GaMoO4F (space group P4/nmm), (100) surface plane, t_film = 16.9 Å / DFT-PBEsol / surface energy per unit area 0.42 J m⁻²
CsNaTe (space group P4/nmm), (100) surface plane, t_film = 13.1 Å / PET-OMat-S (machine-learned potential) / surface energy per unit area 0.24 J m⁻²
bismuth orthoborate (space group P2_1/c), (001) surface plane, t_film = 7.9 Å / hybrid DFT (HSE06) / surface energy per unit area 0.40 J m⁻²
Co2PtNi2 (space group I4/mmm), (110) surface plane, t_film = 7.3 Å / PET-OMat-S (machine-learned potential) / surface energy per unit area 2.23 J m⁻²